{"formula": "AgZnGaS3", "sg": "Cm", "case": "biaxially strained by -1% in the (001) plane", "xc": "HLE17", "harmonic mean of the directional hole effective masses [m0]": 1.280}
{"formula": "ZnCoC4N4Se4", "sg": "I-4", "xc": "HSE06 hybrid DFT", "harmonic mean of the directional hole effective masses [m0]": 3.048, "maximum atom-resolved spin moment [μ_B]": 2.513}
{"formula": "C6H6N2O4S", "sg": "Cc", "case": "+0.75% [001]/[010] shear strain", "xc": "r2SCAN+D3(BJ)", "remark": "doubtful", "harmonic mean of the directional hole effective masses [m0]": 2.865}
{"formula": "Ag2CdBr2I2", "sg": "P1", "xc": "r2SCAN+SOC", "harmonic mean of the directional hole effective masses [m0]": 0.665}